DFT results

DFT-PBEsol predicts that the orthorhombic O2Si (010) surface (Pna21, orthorhombic) (t_film = 10.6 Å) has a mean distance to the nearest neighbour of 1.597 Å, a distance between the film's outermost nuclei of 9.552 Å and a shortest distance between two atoms of 1.525 Å.
BLYP gives the chalcopyrite BeP2Sn (110) surface (t_film = 3.8 Å) (remark: doubtful: it includes the strain energy of another functional's geometry) a surface energy of 0.52 J/m2.
DFT-PBEsol gives the rhombohedral ordered PbSe0.5Te0.5 (11-20) surface (R-3m, rhombohedral) (t_film = 8.9 Å) an electron affinity of 3.87 eV.
DFT (LDA) gives the (100) surface of Ti2SiGe (C2/m) (6.5 Å film) a computed band gap of 0.00 eV.
DFT-PBE predicts that Mg at the In position (next to 3 P and 1 Sb) in rhombohedral ordered InP0.5As0.25Sb0.25 (R3m, rhombohedral) (on 1 of 16 sublattice sites) has a substitution energy of -0.54 eV.
DFT-PBEsol predicts that an atomically thin sheet of Ge2HSn2 (Br substitution at the outermost H sites) (remark: doubtful) has a work function of 5.77 eV.
DFT-PBEsol predicts that ScGaO3 (R-3) (remark: doubtful: it includes the strain energy of another functional's geometry) has a formation energy of -2.74 eV/atom.
When BrNa (Fm-3m) is measured, the longitudinal speed of sound is 3.33 km/s (298 K), the transverse speed of sound is 1.928 km/s (rock salt, 298 K, Hill average of single-crystal elastic constants, ultrasonic pulse) and the Debye temperature is 225 K (measured at about half the Debye temperature). PET-OMat-S (machine-learned potential) predicts that rock-salt BrNa has a longitudinal speed of sound in a polycrystal of 3.419 km/s, a transverse speed of sound in a polycrystal of 1.933 km/s and an elastic Debye temperature of 212.0 K.
DFT-PBEsol predicts that rhombohedral ordered LuAl0.5Ga0.5O3 (R3, rhombohedral) has a formation energy of -3.17 eV/atom.
DFT-HSE06 predicts that neutral antisite Te on the Cr sublattice in a sheet of CrGeTe3 (30-atom simulation cell) has an electron affinity of 4.23 eV.
DFT-PBEsol predicts that Hg at the Ga position in orthorhombic AlGa2N3 (Imm2, orthorhombic) (on 1 of 10 sublattice sites) (remark: doubtful: the moment doesn't fit the electron count, so bands are partly filled on this k-mesh) has a net spin moment of the cell of 0.535 μB and a largest spin moment on one atom of 0.075 μB.
HSEsol gives the (11-20) surface of hexagonal-diamond Ge (P63/mmc) (4.0 Å film, hydrogen-capped) an electron affinity of 2.45 eV.
optB88-vdW predicts that a neutral missing Se atom in trigonal NbS3SeSn (P3m1, trigonal) (24-atom simulation cell) has a density of states within about 0.4 eV of the Fermi level of 0.287 states/eV per atom.
DFT-PBE gives Co2GeSi (P21) a lattice constant a of 4.536 Å, a lattice constant b of 4.537 Å, a lattice constant c of 4.551 Å, a density of 7.752 g/cm³, a mean distance to the nearest neighbour of 2.345 Å and a β of the conventional cell of 90.61 °.
DFT-r2SCAN gives As at the Se position in trigonal Se2V (P-3m1, trigonal) (1-in-16 doping, with +1.5% equibiaxial strain parallel to (0001)) (remark: doubtful: it includes the strain energy of another functional's geometry) a substitution energy of 1.26 eV.
PBEsol+D3 predicts that the rhombohedral ordered Ga0.8Al0.2Sb (11-20) surface (R3m, rhombohedral) (t_film = 4.4 Å) (remark: doubtful: it includes the strain energy of another functional's geometry) has a surface energy of 0.62 J/m2.
Measurements on Pt3V (phase not stated) find an ordered moment of 1 μB (for V, 1.7 K, atomically ordered). DFT-r2SCAN gives cubic Pt3V (Pm-3m, cubic) a density of states within about 0.4 eV of the Fermi level of 0.853 states/eV per atom, a spin polarisation near the Fermi level of 61.72 % and a largest spin moment on one atom of 1.713 μB.
DFT-PBEsol gives the (110) surface of TiCrN2 (P4/mmm) (8.3 Å film) a computed band gap of 0.00 eV.
DFT (LDA) gives Zr substituting for Ti (site 1 of 2) in TiWN (Cm) (11.1% Zr) a lattice constant a of 5.096 Å, a lattice constant b of 8.818 Å, a lattice constant c of 4.749 Å, a mean distance from the doped site to its 3 nearest neighbours of 2.148 Å and a change in volume per atom of 1.648 %.
DFT-PBEsol predicts that the rock-salt BiSc (001) surface (Fm-3m, cubic) (t_film = 8.9 Å) has a work function of 4.08 eV.
PBE+D4 gives the orthorhombic Al2As2InP (100) surface (Imm2, orthorhombic) (t_film = 6.1 Å) an electron affinity of 4.92 eV.
DFT-PBEsol predicts that Sc at the Zr position in orthorhombic ordered Hf0.5Zr0.5O2 (Pmn21, orthorhombic) (on 1 of 4 sublattice sites) has a substitution energy of 2.44 eV.
PET-OMAD-S (machine-learned potential) gives cubic Li3Mg (Fm-3m, cubic) a shear modulus (Hill average) of 6.86 GPa, a Young's modulus (Hill average) of 18.33 GPa, an energy of mixing from Li and Mg in the Im-3m structure of -31.85 meV/atom and a Poisson's ratio (Hill average) of 0.336.
In the lab, Fe3Pt (Pm-3m) shows an ordered moment of 2.7 μB (Cu3Au type, for Fe, 4.2 K, atomically ordered). optB86b-vdW predicts that L12-ordered Fe3Pt has a density of states within about 0.4 eV of the Fermi level of 1.223 states/eV per atom, a spin polarisation near the Fermi level of -28.29 % and a largest spin moment on one atom of 2.547 μB.